DFT results

N/MoSi2(110) (atomic adlayer, tetragonal substrate, Mo/Si termination), 1.25 nm² of surface per periodic cell by rev-vdW-DF2 (remark: not checked against measurements; the surface itself rearranges) => average formation energy per adsorbate at a coverage of 5.6 nm⁻², relative to gas-phase N2 -0.75 eV, average formation energy per adsorbate at a coverage of 8.0 nm⁻², relative to gas-phase N2 -0.58 eV